* Au3 K2 Rb1 Sb2 [#166], Au-197 Moessbauer spectrometry: r²SCAN+rVV10 Au quadrupole splitting -4.29 mm/s, Au-site V_zz -40.1 ×10²¹ V/m², gold electric field gradient (EFG) asymmetry parameter 0.21
* CeTcIrSi2 [I-4m2], 193Ir Mössbauer spectrum: r²SCAN Ir quadrupole splitting 2.56 mm/s, Ir-site V_zz 16.6 ×10²¹ V/m², iridium electric field gradient (EFG) asymmetry parameter 0.00
* Y2MgIr [P4/mmm], 193Ir Mössbauer spectrum: r²SCAN Ir quadrupole splitting -0.68 mm/s, Ir-site V_zz -4.40 ×10²¹ V/m², iridium electric field gradient (EFG) asymmetry parameter 0.00
* FeRh3Ir [P21/m], 193Ir Mössbauer spectrum: r²SCAN Ir quadrupole splitting 0.60 mm/s, Ir-site V_zz 3.74 ×10²¹ V/m², iridium electric field gradient (EFG) asymmetry parameter 0.52